Calculated properties

## adsorbate-free CoSi2(111) cut to expose an intact Si-Co-Si sandwich layer, C atom (bonded to 3 H and N; C-N 1.45 Å; one of 2 alike) of intact adsorbed Ta(NMe2)5, coverage 0.91 per nm²
r2SCAN ΔSCF on r2SCAN+rVV10 geometries results
remark: not checked against measurements; at best metastable, as a reacted form is lower; the hole is probably overscreened in this small cell; a charge-transfer final state, so the main line may lie higher
ΔE_B(C 1s) relative to C bound to 3 H and N in PDMAT vapor, vacuum-referenced by adding the adsorbate-free surface's work function: 1.27 eV
final-state (screening) part of the C 1s shift (relative to C bonded to 3 H and N in gaseous Ta(NMe2)5, after adding the adsorbate-free surface's work function): -0.80 eV

## CHCHCHC_ads on rhodium (111)
r2SCAN+rVV10//rev-vdW-DF2 results
remark: the same calculation in rev-vdW-DF2 missed its lab check; the slab's lower magnetic state isn't used
formation energy w.r.t. CH4(g) + H2(g): 4.01 eV

## a-SiO2 slab with 4.1 surface OH per nm², reaction O-H* + PCl3 → O-PCl2* + HCl, 1.45 nm² cell, gas at 10 Pa
transition-state theory on HSE06-D3(BJ)//r2SCAN+rVV10 results
remark: r2SCAN+rVV10 missed its lab check on sticking probabilities; one patch of a glass that a learned potential made; the slab has a lower form
log₁₀ of the net reaction rate per surface site (s⁻¹) at 150 °C, side reactions ignored: -11.0
log₁₀ of the net reaction rate per surface site (s⁻¹) at 250 °C, side reactions ignored: -8.9
log₁₀ of the net reaction rate per surface site (s⁻¹) at 350 °C, side reactions ignored: -7.4
log₁₀ of the net reaction rate per surface site (s⁻¹) at 450 °C, side reactions ignored: -6.2

## Ge dangling bond (backed by two Si and one Ge) with added F near the interface of SiO2 on relaxed Si0.25Ge0.75(001), 1.4 Å into the Si0.25Ge0.75 from interface 1
HSE06 results
remark: one site in one model; shallow levels aren't counted; a lower structure may be missing
thermodynamically stable charge state for all Fermi levels in the Si0.25Ge0.75 gap: 0.00 e

## second intermediate in the aqueous cleavage of the Si-N bond of Si(OH)2F-NHSiH3 (a cluster model of silicon nitride) by F⁻, 3 further explicit waters, etchant at 1 mol/L, associative path; at this point: adduct
ωB97M-V/SMD//B3LYP-D4 results
Wiberg index of the scissile Si–N bond to the leaving group: 0.41
partial charge on the central Si from IAO population analysis: 1.94 e
net atomic charge of the leaving N from IAO population analysis: -0.96 e

## amorphous mixed oxide of indium, gallium and zinc in the atomic proportions 1:1:2, Ga atom (bonded to 4 O; 4.00 Å from the defect) at an O vacancy holding one H (charge +1; as H on metal; the missing O was bonded to 1 In and 2 Zn; nearest metals Zn at 1.8 Å, Zn at 1.9 Å, In at 2.8 Å, Zn at 2.8 Å and Zn at 3.3 Å)
r2SCAN results
remark: such values missed their lab check; a learned potential made the glass; the sign means little, as η is near 1
NQCC C_Q for Ga-71: 17.3 MHz
quadrupolar asymmetry parameter η_Q: 0.95

## H2 adsorbed on Ru(10-15) precovered with 2.4 (EtCp) per nm², 1.69 nm² cell
rev-vdW-DF2 results
remark: it may split as it lands
nearest surface Ru distance from adsorbate H: 1.74 Å
internal H-H bond length of the adsorbate: 0.92 Å

## gas-phase reaction CH3CH(OH)CH2NCH2 → CH3CHCHNCH2 + H2O
RPBE//PBE0-D3(BJ) results
remark: the same calculation in ωB97M-V missed its lab check on main-group barriers
one-step enthalpy of activation, 298 K: 213.6 kJ mol⁻¹

## Ge–H bond rupture by F⁻(aq) in the Ge model cluster Ge(GeH3)2(OH)–H, 3 further explicit waters, etchant at 1 mol/L, direct path with no adduct
r2SCAN-D4/SMD//B3LYP-D4 results
remark: this method missed its lab check; the change with temperature is unreliable; rough, as its top isn't a saddle; ωB97M-V's barriers for Ge and SiGe are far above those from measured etch rates
lg(k/s⁻¹) per bond from Eyring theory at 80 °C and c(etchant) = 1 mol/L: -8.9

## bare W(110) slab, reaction [C5H7O2]* + Mo(cht)(CO)3 → [C5H7O2]Mo(cht)(CO)2* + CO (Mo(cht)(CO)3 = tricarbonyl(cycloheptatriene)molybdenum) at a full inhibitor layer of acetylacetone (enol) (bound by Hacac → C5H7O2* + ½ H2; 2.7 per nm²), 1.48 nm² cell, gas at 10 Pa
transition-state theory on r2SCAN+rVV10 results
remark: not checked against measurements; a spectator ligand has slipped on or left its metal; from a constrained structure, not a true saddle; with estimated vibrations
log10 of the frequency factor for reaction of the adsorbed molecule in s⁻¹ at 250 °C: 9.4
log10 of the rate constant from the adsorbed state in s⁻¹ at 250 °C: -11.7

## Ga vacancy near the interface of Al2O3 on GaN(0001), 6.1 Å into the GaN from interface 1, the Ga face, (0001), of GaN against Al2O3, at a site bonded to 4 N
TASK results
remark: one site in one model; one charge is only metastable; the defect moves or rebonds away from this site; a broken-symmetry spin state; the same calculation in HSE06 missed its lab check
(+2/+1) charge transition level above the VBM of GaN: -0.12 eV

## TiCl4 adsorbed on fluorinated β-Ga2O3(010), with 2.9 terminal F and 8.7 bridging F per nm², coverage 0.73 per nm², intact
RPBE-D3//r2SCAN+rVV10 results
remark: not checked against measurements; the surface is metastable, as it has a lower form
energy of adsorption, negative when adsorption is favorable: -0.86 eV